Calculated properties

HSE06 on r2SCAN geometries gives an O atom (bonded to 2 In and 1 Ga; 3.77 Å from the defect) at an O vacancy with one H 4.4 Å away (charge +1; as H on metal; the missing O was bonded to 2 Ga and 1 Zn; the metals nearest to the vacant site are Ga at 1.8 Å, Ga at 2.0 Å, Zn at 2.7 Å, Zn at 2.9 Å and Zn at 3.2 Å) in melt-quenched amorphous InGaZnO₄ (quench rate 3 K/ps) (remark: such values missed their lab check; a learned potential made the glass) an electric quadrupole coupling constant C_Q of the O-17 nucleus of 5.98 MHz.
r²SCAN gives an O atom (bonded to 1 Ga and 2 Zn; 3.94 Å from the defect) at an O vacancy (charge +2; the missing O was bonded to 1 Ga and 2 Zn; nearest metals Zn at 2.4 Å, Ga at 2.4 Å, Zn at 3.0 Å, Zn at 3.2 Å and Zn at 3.5 Å) in amorphous ternary oxide containing gallium and zinc in a mole ratio of 1 to 2 (remark: such values missed their lab check; a learned potential made the glass) an electric quadrupole coupling constant C_Q of the O-17 nucleus of 4.08 MHz and a quadrupolar asymmetry parameter ηQ of 0.69.
LAK on r2SCAN geometries gives an O atom (bonded to 2 In and 2 Ga; 3.30 Å from the defect) at interstitial H (charge +1; as a hydroxyl; nearest metals Ga at 2.5 Å, In at 2.6 Å, In at 2.9 Å, In at 3.0 Å and In at 3.1 Å) in amorphous ternary oxide containing indium and gallium in a mole ratio of 3 to 1 (remark: such values missed their lab check; a learned potential made the glass) an electric quadrupole coupling constant C_Q of the O-17 nucleus of -3.56 MHz.
r²SCAN gives an O atom (bonded to 2 In and 1 Ga; 3.97 Å from the defect) at an O vacancy (charge +2; the missing O was bonded to 2 In and 1 Ga; nearest metals In at 2.0 Å, Ga at 2.1 Å, In at 2.7 Å, Zn at 3.1 Å and Ga at 3.1 Å) in amorphous 4:1:1 indium-gallium-zinc oxide (remark: such values missed their lab check; a learned potential made the glass) an electric quadrupole coupling constant C_Q of the O-17 nucleus of 4.55 MHz and a quadrupolar asymmetry parameter ηQ of 0.63.
HSE06 on r2SCAN geometries predicts that an O atom (bonded to 1 Ga and 2 Zn at 1.85 to 1.91 Å) in amorphous 1:3:6 indium-gallium-zinc oxide (pristine structure from quench run 6) (remark: such values missed their lab check; a learned potential made the glass) has an electric quadrupole coupling constant C_Q of the O-17 nucleus of -3.32 MHz.
LAK on r2SCAN geometries predicts that an O atom (bonded to 3 In and 1 Zn; 2.83 Å from the defect) at interstitial H (charge -1; as a hydroxyl; nearest metals Ga at 2.3 Å, In at 2.5 Å, Ga at 2.5 Å, In at 2.6 Å and In at 2.9 Å) in amorphous 3:2:1 indium-gallium-zinc oxide (remark: such values missed their lab check; a learned potential made the glass; metals trap two of the electrons, and in HSE06 such forms are almost never as stable as charge +1; includes a lasting rearrangement of the glass; the sign means little, as η is near 1) has an electric quadrupole coupling constant C_Q of the O-17 nucleus of -1.42 MHz.
HSE06 on r2SCAN geometries gives an O atom (bonded to 1 In, 1 Ga and 1 Zn; 3.53 Å from the defect) at an O vacancy holding one H (charge -1; as H on metal; the missing O was bonded to 2 Ga and 1 Zn; nearest metals Ga at 1.5 Å, Ga at 1.7 Å, Zn at 2.3 Å, Ga at 3.2 Å and Ga at 3.3 Å) in amorphous In-Ga-Zn oxide (In:Ga:Zn = 1:3:2) (remark: such values missed their lab check; a learned potential made the glass; metals trap two of the electrons, and in HSE06 such forms are almost never as stable as charge +1) an electric quadrupole coupling constant C_Q of the O-17 nucleus of 5.16 MHz.
LAK on r2SCAN geometries predicts that an O atom (bonded to 1 In and 2 Ga; 2.94 Å from the defect) at an O vacancy (charge 0; the missing O was bonded to 2 Ga and 1 Zn; nearest metals Ga at 1.6 Å, Zn at 1.7 Å, Ga at 2.2 Å, Ga at 2.6 Å and In at 3.3 Å) in amorphous In-Ga-Zn oxide (In:Ga:Zn = 1:4:1) (remark: such values missed their lab check; a learned potential made the glass) has an electric quadrupole coupling constant C_Q of the O-17 nucleus of 5.64 MHz.